Computed values

| Compound | Space group | Case | Theory | Remark | Result |
|---|---|---|---|---|---|
| YMnAl | - | thin (100)-oriented layer, approximately 10 Å thick, indexed in the ordered unit cell, with As on the outermost Al sites | DFT (r2SCAN) | doubtful | vacuum work function 3.3 eV |
| Ga3PSb2 | Imm2 | (100) surface, 6.2 Å film | DFT (PBEsol) | - | E<sub>surf</sub> 0.6 J m⁻² |
| monoclinic Li<sub>2</sub>Sb<sub>2</sub>Se<sub>3</sub>S | Pm | - | DFT (PBE) | - | maximum zone-centre phonon frequency ω<sub>max</sub> of the modelled cell 238.2 cm^-1 |
| rhombohedral MgAg | R-3m | (10-10) surface plane, film thickness 5.2 Å | DFT-LDA | - | vacuum work function 4.0 eV |